DFT results

r²SCAN+D3(BJ) run on MgCd2Zn2Se5 (space group R3m), neutral missing selenium atom (next to 1 Cd and 3 Mg), 40-atom simulation cell, with respect to the elemental phases finished: defect formation enthalpy ΔHf = 3.80 eV
MACE-MPA-0 (machine-learned potential) run on Ti3Ag3S8 (space group R-3m), neutral missing sulfur atom (next to 2 Ag and 2 Ti), 28-atom simulation cell, with respect to the elemental phases finished: defect formation enthalpy ΔHf = 0.65 eV
SG4 run on Ba2Au3Sn4As (space group P-4m2), neutral gold on the tin site (site 1 of 3), 30-atom simulation cell, with respect to the elemental phases (remark: doubtful: it includes the strain energy of another functional's geometry) finished: defect formation enthalpy ΔHf = 0.99 eV
PBEsol run on TaNb3V2C3 (space group P3m1), neutral missing niobium atom (site 2 of 3), 36-atom simulation cell, with respect to the elemental phases finished: defect formation enthalpy ΔHf = 4.74 eV
PET-OMat-S (machine-learned potential) run on Ca3LaNi8 (space group R3m), neutral missing calcium atom (next to 3 Ca, 1 La and 12 Ni), 36-atom simulation cell, with respect to the elemental phases finished: defect formation enthalpy ΔHf = 0.83 eV
r2SCAN run on K3Pt2O4 (space group Cmcm), neutral missing platinum atom (site 2 of 2), 36-atom simulation cell, with respect to the elemental phases finished: defect formation enthalpy ΔHf = 2.30 eV
LDA run on W3MoS6Se2 (space group P-6m2), neutral native sulfur interstitial, 36-atom simulation cell, with respect to the elemental phases (remark: doubtful: it includes the strain energy of another functional's geometry) finished: defect formation enthalpy ΔHf = 0.52 eV
rVV10 run on VMo2TaS8 (space group Pmm2), neutral missing molybdenum atom (site 1 of 2), 24-atom simulation cell, with respect to the elemental phases finished: defect formation enthalpy ΔHf = 4.61 eV
PBEsol run on Mg2Ir3Zn3 (space group Amm2), neutral N interstitial, 24-atom cell, from the pure elements finished: defect formation enthalpy ΔHf = 0.68 eV
rev-vdW-DF2 run on Ir3B2 (space group Fdd2), neutral missing iridium atom (site 1 of 2), 30-atom supercell, B-rich conditions (remark: doubtful: it includes the strain energy of another functional's geometry) finished: defect formation enthalpy ΔHf = 1.46 eV
HSE06 run on stillwellite-type strontium borophosphate, neutral missing oxygen atom (next to 1 B and 1 P), 24-atom simulation cell, with respect to the elemental phases finished: defect formation enthalpy ΔHf = 5.07 eV
MACE-MPA-0 (machine-learned potential) run on Cd3In2GeO8 (space group Cm), neutral cadmium on the indium site (6-fold site), 28-atom simulation cell, with respect to the elemental phases finished: defect formation enthalpy ΔHf = 2.38 eV